DFT results

triclinic ordered Sb₂Se₀.₅Te₂.₅ [P1] by r2SCAN+D3(BJ) (remark: doubtful: the gap is so narrow that the bands may be inverted) → directional harmonic mean hole mass ⟨1/mh*⟩⁻¹ 0.105 mₑ
tetragonal AgLiCuS₂ [I4̄m2] by PET-OMat-S (machine-learned potential) → atomic volume 16.6 Å³/atom
trigonal Ru₂CoNi [P3m1] by MACE-MPA-0 (machine-learned potential) → E_f 0.12 eV atom⁻¹
cubic K₂AgInF₆ [Fm3̄m] by r2SCAN (remark: doubtful) → directional harmonic mean hole mass ⟨1/mh*⟩⁻¹ 2.042 mₑ
hexagonal Fe₂CoNi [P6̄m2] by PET-OMat-S (machine-learned potential) → bulk modulus B 215 GPa
rhombohedral InBSb₂ [R3m], at 2 GPa by PBE (remark: doubtful) → D(E) averaged from about 0.2 eV below to about 0.2 eV above EF 0.429 states/eV per atom
δ-HfN by PBEsol → νH 0.257, longitudinal acoustic velocity (polycrystalline average) 6.073 km/s, S-wave velocity of the polycrystalline material 3.473 km/s, Debye temperature ΘD from the average sound velocity 511.7 K [experiment: Poisson's ratio = 0.25 (cubic), Debye temperature = 421 K (B1, calorimetric, computed per mole of metal atoms, not per mole of all atoms, low-temperature specific heat)]
orthorhombic LuNiGe₂ [Immm] by PBE → largest atomic spin magnetic moment 0.000 Bohr magnetons
monoclinic V₆CN₅ [P2/m], +1% biaxial strain in the (001) plane by LDA → D(E) averaged from about 0.4 eV below to about 0.4 eV above EF 0.806 states/eV per atom
tetragonal Ga₂AlNAs₂ [I4̄m2] by PBEsol → atomic volume 18.4 Å³/atom
monoclinic PdCo₂Ni [P2₁/m], +1% biaxial strain in the (100) plane by PBEsol → D(E) averaged from about 0.2 eV below to about 0.2 eV above EF 0.996 states/eV per atom, spin polarization near the Fermi level -68.61 %, largest atomic spin magnetic moment 1.748 Bohr magnetons, strain-induced change in total energy 2.807 meV/atom, avg. in-plane stress (+ = tension) 3.933 GPa
tetragonal CSi₂ [I4̄m2] by GFN1-xTB (tight binding) → G_VRH 88.45 GPa, polycrystalline Young's modulus (Hill) 222.2 GPa, c11 285.0 GPa, c12 61.76 GPa, c13 109.3 GPa, c33 235.9 GPa